Calculated properties

Calculations on La₃Pd₄Si₄ (Immm) with r²SCAN yield a crystallographic density Dx of 7.02 g/cc, a formation energy with respect to competing phases of 0 meV per atom, a crystal binding energy relative to isolated atoms of 5.25 eV atom⁻¹ and a density of states at the Fermi level of 0.68 per eV per atom.
Calculations on CaPtGe (P213) with r²SCAN yield a crystallographic density Dx of 7.59 g/cc, a formation energy with respect to competing phases of 37 meV per atom, a crystal binding energy relative to isolated atoms of 4.82 eV atom⁻¹ and a density of states at the Fermi level of 0.19 per eV per atom.
Calculations on Sr2I3Br (P21) with r2SCAN+rVV10 yield a crystallographic density Dx of 4.50 g/cc, a formation energy with respect to competing phases of 33 meV per atom and a crystal binding energy relative to isolated atoms of 3.67 eV atom⁻¹.
Calculations on tetragonal barium cyanamide with r2SCAN+rVV10 yield a crystallographic density Dx of 4.59 g/cc, a formation energy with respect to competing phases of -432 meV per atom and a crystal binding energy relative to isolated atoms of 5.87 eV atom⁻¹. As measured, BaCN2 (orthorhombic, Pn21a or Pnma) has a density of 3.11 g/cm³ (single crystal, X-ray density, X-ray diffraction).
With r²SCAN, we obtain for antimony oxychloride (P2₁/c) a crystallographic density Dx of 4.17 g/cc, a formation energy with respect to competing phases of -16 meV per atom and a crystal binding energy relative to isolated atoms of 3.52 eV atom⁻¹. Experiment gives it a density of 4.31 g/cm³ (directly measured density).
Calculations on SrCo₄Si₂P₁₀ (Pnnm) with r²SCAN yield a crystallographic density Dx of 4.77 g/cc, a formation energy with respect to competing phases of 47 meV per atom and a crystal binding energy relative to isolated atoms of 4.31 eV atom⁻¹.
With r²SCAN, we obtain for ordered Ba₀.₅Ca₀.₅Pd₂ (F4̄3m) a crystallographic density Dx of 8.26 g/cc, a crystal binding energy relative to isolated atoms of 4.06 eV atom⁻¹ and a density of states at the Fermi level of 0.313 per eV per atom.
Calculations on Ba₅As₄ (Cmce) with r2SCAN+rVV10 yield a crystallographic density Dx of 5.28 g/cc, a formation energy with respect to competing phases of -40 meV per atom and a crystal binding energy relative to isolated atoms of 3.97 eV atom⁻¹.
With r²SCAN, we obtain for Ba₄PtS₃ (Pm3̄m) a crystallographic density Dx of 5.29 g/cc, a formation energy with respect to competing phases of 36 meV per atom and a crystal binding energy relative to isolated atoms of 4.84 eV atom⁻¹.
With r²SCAN, we obtain for B2 rhodium aluminide (Pm3̄m) a crystallographic density Dx of 8.18 g/cc, a formation energy with respect to competing phases of -177 meV per atom, a crystal binding energy relative to isolated atoms of 5.68 eV atom⁻¹ and a density of states at the Fermi level of 0.21 per eV per atom. In experiments on it, the density is 8.1 g/cm³ (X-ray).
With r²SCAN, we obtain for MnPtGe (P-62m) a crystallographic density Dx of 11.43 g/cc, a formation energy with respect to competing phases of 43 meV per atom, a crystal binding energy relative to isolated atoms of 4.73 eV atom⁻¹ and a density of states at the Fermi level of 0.37 per eV per atom.
Calculations on CaN2 (I4/mmm) with r2SCAN+rVV10 yield a crystallographic density Dx of 3.02 g/cc and a density of states at the Fermi level of 0.41 per eV per atom.
With r2SCAN+rVV10, we obtain for K₅LiO₂S (P4/mmm) a crystallographic density Dx of 1.90 g/cc, a formation energy with respect to competing phases of 39 meV per atom and a crystal binding energy relative to isolated atoms of 2.99 eV atom⁻¹.
Calculations on K₃Pd₂AuH₇ (P4/mmm) with r2SCAN+rVV10 yield a crystallographic density Dx of 5.40 g/cc, a formation energy with respect to competing phases of 66 meV per atom, a crystal binding energy relative to isolated atoms of 2.68 eV atom⁻¹ and a density of states at the Fermi level of 0.17 per eV per atom.
With r2SCAN+rVV10, we obtain for magnesium thioaluminate (I4̄) a crystallographic density Dx of 2.25 g/cc, a formation energy with respect to competing phases of 22 meV per atom and a crystal binding energy relative to isolated atoms of 4.48 eV atom⁻¹.
With r²SCAN, we obtain for BBO (C2/c) a crystallographic density Dx of 3.75 g/cc, a formation energy with respect to competing phases of 12 meV per atom and a crystal binding energy relative to isolated atoms of 6.56 eV atom⁻¹. Experimentally, BaB2O4 (β, R3c) has a density of 3.849 g/cm³.